Computed values

Task: estimate the rev-vdW-DF2//r²SCAN+rVV10 result for the reaction O-H* + HfCl4 → O-HfCl3* + HCl at a full inhibitor layer of aniline (bound by aniline + OH* → C6H6N* + H2O; 4.5 per nm²), less one molecule per cell, on amorphous Al2O3 with 7.2 OH per nm² (1.11 nm² cell) (remark: not checked against measurements; one patch of a glass that a learned potential made; the slab has a lower form).
Answer: net reaction energy with reactants and products at infinite separation -0.45 eV

Task: estimate the rev-vdW-DF2//r²SCAN+rVV10 result for the reaction O-H* + RuCpEt(CO)2 → O-RuEt(CO)2* + CpH (RuCpEt(CO)2 = dicarbonyl(cyclopentadienyl)(ethyl)ruthenium) on amorphous TiO$_{2}$ with 4.1 OH per 100 Å² of surface (1.46 nm² cell) (remark: not checked against measurements; one patch of a glass that a learned potential made).
Answer: ΔE$_{r}$ for forming the adsorbed products from the non-interacting reactants -0.13 eV, net reaction energy with reactants and products at infinite separation 0.89 eV, energy of the separated products relative to the separated reactants, with surface annealing 0.72 eV and E$_{des}$ of the gaseous product 1.02 eV

Q: What does rev-vdW-DF2 give for the reaction SiHI2* → SiI2* + H* on Co/Si-terminated CoSi2(110) (remark: not checked against measurements; an adsorbate has partly split)?
A: The ΔE of reaction with adsorbates at infinite separation is -0.06 eV.

Q: What does rev-vdW-DF2 give for the reaction AlH2* + CuCl* → AlH2Cl* + Cu* on Cu(111) (remark: this method puts whole depositions too far uphill)?
A: The ΔE of reaction with adsorbates at infinite separation is -0.39 eV.

Q: What does PBE0-D3(BJ) on r²SCAN+rVV10 geometries give for the reaction Al-N + H2O → Al-OH + H-N of one molecule with one Al-N bond in Al$_{3}$O$_{3}$N glass (at one 1.87 Å bond picked for a low transition state, with the attacked Al bonded to 3 O and 1 N, and the leaving N to 4 Al at angles of 87°, 116° and 129° to the bond) (remark: the same calculation in r2SCAN+rVV10 missed its lab check on reaction energies; a learned potential made the glass; other bonds change too; the search is unsure in glasses with a metal; the attacked bond doesn't fully break)?
A: The Δ$_{r}$E relative to the infinitely separated molecule and glass, negative if exoergic is 0.21 eV.

Q: What does optB88-vdW//r²SCAN+rVV10 give for the reaction Al(iBu)3 → Al(iBu)2* + iBu* (Al(iBu)3 = triisobutylaluminium) on bare Mo(110) (1.54 nm² cell) (remark: not checked against measurements)?
A: The ΔE$_{r}$ for forming the adsorbed products from the non-interacting reactants is -3.15 eV.

Q: What does RPBE//rev-vdW-DF2 give for the splitting of adsorbed SiBrCl into adsorbed SiBr and one chlorine adatom on the silicon-terminated (10$\bar{1}$1) plane of hexagonal MoSi$_{2}$ (remark: not checked against measurements)?
A: The ΔE of reaction with adsorbates at infinite separation is -0.39 eV.

Task: estimate the r²SCAN+rVV10 result for the reaction O-[C3H9Si]* + Ru(EtCp)2 → O-Ru(EtCp)* + [C3H9Si]EtCp (Ru(EtCp)2 = bis(ethylcyclopentadienyl)ruthenium) at a full inhibitor layer of (dimethylamino)trimethylsilane (bound by SiMe3(NMe2) + H* → SiC3H9* + C2H7N; 2.8 per nm²), less one molecule per cell, on amorphous SiO$_{2}$ with 4.1 OH per 100 Å² of surface (1.45 nm² cell) (remark: not checked against measurements; one patch of a glass that a learned potential made; the separated products may be too high; the slab has a lower form).
Answer: net reaction energy with reactants and products at infinite separation 3.73 eV

Task: estimate the rev-vdW-DF2 result for the reaction Ir(CH2CHCH2)* + H* → Ir* + CH3CHCH2* on Al/Ir-terminated IrAl(110) (remark: this method puts whole depositions too far uphill).
Answer: ΔE of reaction with adsorbates at infinite separation 0.82 eV

Task: estimate the rev-vdW-DF2//r²SCAN+rVV10 result for the reaction Hf(NMe2)4 → Hf(NMe2)3* + NMe2* (Hf(NMe2)4 = tetrakis(dimethylamido)hafnium) at a full inhibitor layer of hexamethyldisilazane (bound by SiMe3(NHSiMe3) → Si2C6H18N* + ½ H2; 1.9 per nm²) on bare Ru(0001) surface (1.57 nm² cell) (remark: not checked against measurements; the inhibitors move aside, over an unknown barrier).
Answer: ΔE$_{r}$ for forming the adsorbed products from the non-interacting reactants 0.32 eV

Q: What does HSE06-D3(BJ)//r²SCAN+rVV10 with a CCSD(T) cluster correction give for the etch step (*Si)2(*SiH)SiH + H(g) → (*Si)(*SiH)SiH2 + *Si• (H• breaking the Si-Si back bond) on Si(100)-(2×1):H with one H on each dimer atom (1.18 nm² cell) (remark: not checked against measurements)?
A: The reaction energy ΔE$_{r}$ from the isolated reactants to the product is -0.91 eV.

Task: estimate the r²SCAN+rVV10//rev-vdW-DF2 result for surface decomposition of SiI$_{3}$N(CH$_{3}$)$_{2}$* to SiI$_{2}$N(CH$_{3}$)$_{2}$* + I* on the Si termination of Mo$_{3}$Si(110) (remark: not checked against measurements; an adsorbate has partly split).
Answer: ΔE of reaction with adsorbates at infinite separation -1.55 eV

Task: estimate the rev-vdW-DF2 result for the decomposition of adsorbed MoO(OH)Cl to adsorbed MoOCl and OH over the Mo/N-terminated (001) surface of β-Mo$_{2}$N (remark: this method puts whole depositions too far uphill).
Answer: ΔE of reaction with adsorbates at infinite separation 0.13 eV

Task: estimate the rev-vdW-DF2 result for the reaction Ta((CH3)3CN)(NH2)* → Ta((CH3)3CN)* + NH2* on N-terminated ε-TaN(10-11) (remark: this method puts whole depositions too far uphill).
Answer: ΔE of reaction with adsorbates at infinite separation 0.18 eV

Task: estimate the rev-vdW-DF2//r²SCAN+rVV10 result for the reaction BH3(g) + H* → BH2* + H2(g) (exchange with a surface group; the two bonds swap partners) at a surface Si atom on H-covered Si(001)-2×1, with one P atom just under the site (2.36 nm² cell) (remark: not checked against measurements; a state may be no true minimum).
Answer: energy change from separated reactants to products still adsorbed on the surface -0.35 eV and desorption energy of the gas-phase product 0.02 eV

Q: What does optB88-vdW//rev-vdW-DF2 give for the reaction Ti(CH3)I3* → TiI3* + CH3* on Al-terminated γ-TiAl(110) (remark: this method puts whole depositions too far uphill)?
A: The ΔE of reaction with adsorbates at infinite separation is 0.17 eV.

Task: estimate the r²SCAN+rVV10//rev-vdW-DF2 result for H$_{2}$* → 2 H* on Ir(211) (remark: not checked against measurements).
Answer: ΔE of reaction with adsorbates at infinite separation -1.76 eV

Q: What does r²SCAN+rVV10//rev-vdW-DF2 give for the elementary step CF$_{2}$* + * → CF* + F* on W(110) (remark: not checked against measurements)?
A: The ΔE of reaction with adsorbates at infinite separation is -2.58 eV.

Task: estimate the rev-vdW-DF2 result for the reaction CH3CH(CH3)NHCCH* → CH3CH(CH3)NCCH* + H* on Co/Si-terminated CoSi(100) (remark: not checked against measurements).
Answer: ΔE of reaction with adsorbates at infinite separation 0.03 eV

Task: estimate the RPBE//rev-vdW-DF2 result for surface decomposition of CHCHCHCCH* to CHCCHCHC* + H* on the Si termination of NbSi$_{2}$(10$\bar{1}$2) (remark: not checked against measurements).
Answer: ΔE of reaction with adsorbates at infinite separation 0.21 eV

Task: estimate the r²SCAN+rVV10 result for the reaction Si-N + HF → Si-F + H-N of one molecule with one Si-N bond in Si$_{2}$N$_{2}$O glass (at one 1.75 Å bond picked as typical, with the attacked Si bonded to 1 O and 3 N, and the leaving N to 3 Si at angles of 87° and 134° to the bond) (remark: this method missed its lab check on reaction energies; a learned potential made the glass; other bonds change too).
Answer: Δ$_{r}$E relative to the infinitely separated molecule and glass, negative if exoergic 0.52 eV

Q: What does optB88-vdW//r²SCAN+rVV10 give for the reaction O-H* + MoO2Cl2 → O-MoOCl2(OH)* at a full inhibitor layer of trimethoxy(propyl)silane (bound by Si(nPr)(OMe)3 + H* → SiC5H13O2* + CH4O; 1.8 per nm²) on TiN(111), with a full layer of O in the places of the next N, and H on one O in three (1.62 nm² cell) (remark: not checked against measurements)?
A: The ΔE$_{r}$ for forming the adsorbed products from the non-interacting reactants is -1.04 eV.

Task: estimate the rev-vdW-DF2 result for the reaction RhO(hfac)* → RhO* + hfac* on Rh(211) (hfac: hexafluoroacetylacetonate) (remark: this method puts whole depositions too far uphill).
Answer: ΔE of reaction with adsorbates at infinite separation -0.13 eV

Q: What does optB88-vdW//rev-vdW-DF2 give for CH$_{3}$NH$_{2}$_ad → CH$_{3}$NH_ad + H_ad on TiSi$_{2}$(021) (C49 phase, Si termination, axes b > c > a) (remark: not checked against measurements)?
A: The ΔE of reaction with adsorbates at infinite separation is -0.94 eV.

Q: What does optB88-vdW//rev-vdW-DF2 give for the reaction AlH(Me-amd)* → AlH* + Me-amd* on Al-terminated θ-CuAl2(001) (Me-amd: N,N'-dimethylacetamidinate) (remark: this method puts whole depositions too far uphill)?
A: The ΔE of reaction with adsorbates at infinite separation is 0.09 eV.

Q: What does optB88-vdW//rev-vdW-DF2 give for CH$_{3}$I* → CH$_{3}$* + I* on the Si-terminated tetragonal WSi$_{2}$(112) surface (remark: not checked against measurements)?
A: The ΔE of reaction with adsorbates at infinite separation is -2.21 eV.

Q: What does r²SCAN+rVV10//rev-vdW-DF2 give for the reaction Ti(CH3CH(CH3)O)4* + H* → Ti(CH3CH(CH3)O)3* + CH3CH(CH3)OH* on Al-terminated Al3Ti(110) (remark: this method puts whole depositions too far uphill)?
A: The ΔE of reaction with adsorbates at infinite separation is 1.07 eV.

Task: estimate the RPBE//r²SCAN+rVV10 result for the reaction Cl* + H* → HCl(g) (recombinative desorption) at facing atoms of two dimer rows (Si-Cl and Ge-H) on otherwise adsorbate-free Si(001)-(2×1) (2.36 nm² cell) (remark: not checked against measurements; a state with two lone dangling bonds may have a lower, spin-polarized form).
Answer: reaction energy ΔE$_{r}$ to the isolated products 1.43 eV, reaction energy to the adsorbed products, before desorption 1.43 eV and desorption energy of the gas-phase product 0.00 eV

Q: What does RPBE//rev-vdW-DF2 give for surface decomposition of SiH$_{2}$F* to SiHF* + H* on the Si termination of TaSi$_{2}$(10$\bar{1}$2) (remark: not checked against measurements; the surface itself rearranges)?
A: The ΔE of reaction with adsorbates at infinite separation is -0.21 eV.

Q: What does rev-vdW-DF2 on r²SCAN+rVV10 geometries give for the reaction Si-H + CH3OH → Si-OCH3 + H2 of one molecule with one Si-H bond in hydrogenated amorphous silicon nitride (SiN:H) with 20% H (modelled as Si44N62H26) (at one 1.48 Å bond picked for a low transition state, with the attacked Si bonded to 1 H and 3 N, and the leaving H to 1 Si) (remark: the same calculation in r2SCAN+rVV10 missed its lab check on reaction energies; the glass is a bond-switching model)?
A: The energy of reaction (referenced to the free gas and pristine glass, with the byproduct desorbed to the gas phase, negative when favorable) is -1.38 eV.

Task: estimate the optB88-vdW//r²SCAN+rVV10 result for the reaction O-H* + Hf(NMe2)4 → O-Hf(NMe2)3* + HNMe2 (Hf(NMe2)4 = tetrakis(dimethylamido)hafnium) on disordered RuO2 layer on Ru(0001), with 3.8 OH per nm² (a model of ruthenium's native oxide) (1.57 nm² cell) (remark: not checked against measurements; its electronic state is in doubt; one patch of a glass that a learned potential made).
Answer: ΔE$_{r}$ for forming the adsorbed products from the non-interacting reactants -3.43 eV, net reaction energy with reactants and products at infinite separation -2.58 eV and E$_{des}$ of the gaseous product 0.85 eV

Q: What does RPBE//rev-vdW-DF2 give for the decomposition of surface-bound CHNH to surface-bound CH and NH on silicon-terminated NiSi$_{2}$(111) (remark: not checked against measurements)?
A: The ΔE of reaction with adsorbates at infinite separation is 0.56 eV.